Calculated properties

Task: estimate the DFT-PBE result for PdPt2Te3 (Cmc21) (-2% biaxial strain in the (001) plane).
Answer: longest distance from Pd to its first shell of neighbours 2.914 Å and strain normal to the (001) plane 2.406 %